Compound & Symmetry & System & Functional & Largest displacement of a host atom [angstrom] \\
\hline
rhombohedral Y6RuO12 & #148 & H_i^{0} defect, 38-atom cell & r²SCAN & 0.331 \\
Al7NAs6 & R3 & neutral As interstitial, 42-atom cell & r²SCAN & 1.065 \\
In7P6Sb & P1 & neutral Sb interstitial, 28-atom cell & r²SCAN & 0.816 \\
Hf4ZrS2Se8 & P3m1 & neutral Zr interstitial, 45-atom cell & r2SCAN+D3(BJ) & 2.789 \\
Hf2AlN MAX phase & - & N_i^{0} defect, 32-atom cell & r²SCAN & 0.123 \\
monoclinic Ga6Al2N5P3 & #6 & V_Ga^{0} defect (site 4 of 6), 32-atom cell & r²SCAN & 0.949 \\
tetragonal Ti5Ru4Al & #123 & H_i^{0} defect, 40-atom cell & r²SCAN & 0.045 \\
tetragonal V6Ga2C & #139 & v_V^{0} defect (14-fold site), 36-atom cell & r²SCAN & 0.168 \\
tetragonal Ba2CaMg3 & #123 & B_i^{0} defect, 24-atom cell & PBEsol & 0.473 \\
trigonal MnHfAs2 & #164 & C_i^{0} defect, 32-atom cell & r²SCAN & 0.758 \\
HfTa3C2 & P63/mmc & neutral Ta interstitial, 48-atom cell & r²SCAN & 0.402 \\
orthorhombic BaLaCuS2Se & #63 & S_i^{0} defect, 36-atom cell & r²SCAN & 0.457 \\
rhombohedral Ga2Al2N3P & #160 & P_Ga^{0} defect (next to 1 N), 32-atom cell & PBEsol & 0.346 \\
orthorhombic Ba5Ag2Sn & #69 & V_Ag^{0} defect (site 1 of 2), 32-atom cell & r²SCAN & 0.101 \\
ruthenium & - & Ru_i^{0} defect, 36-atom cell & r²SCAN & 0.368 \\
tetragonal RbPb2Br5 & #140 & F_i^{0} defect, 32-atom cell & r²SCAN & 0.874 \\